DFT results

LAK run on Nb at the position of one Hf atom in amorphous HfO2 between Ru(0001) electrodes, 2.5 Å from the outermost atomic plane of the electrode at interface 1, coordinated by 5 O and 3 Ru, 10.5×10¹³ cm⁻² (remark: one site in one model; not checked against measurements) finished: formation energy at the electrode's Fermi level (against bcc Nb and hcp Hf) = 2.19 eV
HSE06 (partly with r2SCAN force constants) + T-matrix and Boltzmann transport run on α-Ga2O3 in R-3c, #167, V_O, direction-averaged, at a neutral defect density of 1e20 cm^-3 (remark: the same calculation in r2SCAN missed its lab check; may not be converged in the phonon mesh; the change in the bonds probably reaches beyond the atoms calculated; a lower structure may have been missed; this charge state may not be the stable one) finished: relative decrease in lattice thermal conductivity κL at 300 K = 13 %, additional thermal resistivity at 300 K = 10 m K/kW
binary-encounter-Bethe (BEB) theory on Hartree-Fock orbitals with an ωB97M-V threshold run on gaseous Sn(NEtMe), name: (ethylmethylamido)tin (remark: not checked against measurements) finished: total electron-impact ionization cross section Q_ion(50 eV) = 14.7 Å², total electron-impact ionization cross section Q_ion(70 eV) = 15.0 Å², total electron-impact ionization cross section Q_ion(100 eV) = 14.2 Å², total electron-impact ionization cross section Q_ion(200 eV) = 10.9 Å², total electron-impact ionization cross section Q_ion(500 eV) = 6.23 Å², total electron-impact ionization cross section Q_ion(1000 eV) = 3.74 Å²
rev-vdW-DF2 run on bromine incorporated at one Al lattice site 4.0 Å beneath the Al3Ti(110) surface (Al-terminated) finished: height h of Br above the top atoms of the bare surface = -3.95 Å, Br offset from the lattice site = 0.02 Å, nearest-neighbor Br–Ti distance = 2.58 Å, nearest-neighbor Br–Al distance = 2.99 Å, net Bader charge of Br = -0.99 e, largest atomic displacement in the host lattice = 0.15 Å